Calculated properties

At the DFT-PBEsol level, Hf4Zr (I4/m) (on the lattice of Sc4Zr) shows a c-axis resistivity scaling figure of merit (ρ0λ) of 8.328 10⁻¹⁶ Ω m².
At the Stillinger-Weber (force field) level, HgZn4STe4 (R3m) (-0.5% uniaxial strain along [1-100]) shows a strain energy of 0.126 meV/atom and a uniaxial stress (tension positive) of -0.280 GPa.